At the DFT-HSE06 level, Bi_Mg in Ga2MgTe4 [I-4] (sublattice concentration 1/5) (remark: doubtful: a missing or small moment may come from starting with too little spin, or none) shows a substitution energy E_sub of 3.22 eV.
According to DFT-HSE06, Li_Au (5-fold site) in CuAu3Ba2As4 [C222] (sublattice concentration 1/9) has a substitution energy E_sub of -0.55 eV.
At the DFT-r2SCAN level, Au_Rh (next to 2 Al and 10 Rh) in AlRh7 [Fm-3m] (sublattice concentration 1/28) (remark: doubtful) shows a substitution energy E_sub of 0.63 eV.
According to DFT-r2SCAN, Ge_Si (site 2 of 2) in Hf3Si3N8 [C2] (sublattice concentration 1/6) has a substitution energy E_sub of 1.77 eV.